DFT results

compound & space group & functional & remark & ΔE$_{f}$ [eV/atom] \\
\hline
Co6BSn2 & Fm-3m & rSCAN & doubtful: it includes the strain energy of another functional's geometry & 0.08 \\